Calculated properties

| crystal | symmetry | method | average volume per atom [Å^3/atom] |
|---|---|---|---|
| trigonal LiThCuP2 | P-3m1 | r2SCAN | 19.3 |
| TiMo2C2 | P-3m1 | PBEsol | 11.2 |